First-principles data

- ScYN2 (P4/mmm, #123): PET-OMat-S (machine-learned potential) ΔH_f -1.80 eV atom⁻¹
- Al3B5N8 (P3m1, #156): DFT-LDA (remark: doubtful: it includes the strain energy of another functional's geometry) ΔH_f -1.01 eV atom⁻¹
- ordered Cd0.5Zn0.5Se (R3m, #160): SevenNet-l3i5+D3(BJ) (machine-learned potential) ΔH_f -0.59 eV atom⁻¹
- CoMg3O4 (Pm, #6): DFT-LDA (remark: doubtful: it includes the strain energy of another functional's geometry) ΔH_f -2.37 eV atom⁻¹
- SnIn2S2Te2 (I-4m2, #119): PET-MAD-S 1.6 (machine-learned potential) ΔH_f -0.36 eV atom⁻¹
- BaAl2ZrO6 (Imm2, #44): GGA-PBE ΔH_f -2.91 eV atom⁻¹
- Sr2SnTiO6 (I4/m, #87): GGA-PBEsol ΔH_f -2.80 eV atom⁻¹
- SnWO5 (C2, #5): r²SCAN ΔH_f -2.03 eV atom⁻¹